indium replacing silicon at site 1 (surrounded by 3 Ti and 3 Si) in atomic plane 1 of sample 11 of an amorphous Ti0.50Si0.50 contact on silicon by PET-MAD (a learned potential, unrelaxed) => segregation energy from the bulk -0.698 eV
a-Ti0.50Si0.50/Si contact sample #6 with Si-site Ga in the film (site #5, neighbors 6 × Ti, 2 × Si) by r2SCAN (our DFT code, on VASP's structure) => segregation energy from the bulk -0.411 eV, shift of the electron barrier 0.0145 eV